Compound & Symmetry & System & Theory & Result & lab value \\
\hline
1T-NbTe$_{2}$ & - & under uniaxial strain of +0.75% in the [11$\bar{2}$0] direction & r2SCAN+D3(BJ) & lowest optical-branch frequency at the BZ center (negative for an imaginary mode) 112.2 cm⁻¹ & - \\
Ba$_{2}$LaTaO$_{6}$ & R$\bar{3}$, #148 & -3% (0001) biaxial strain & r2SCAN+D3(BJ)-ATM & static dielectric constant 51.9 & unstrained Ba2LaTaO6 (phase not stated): static permittivity = 37.1 (ceramic, microwave frequency) \\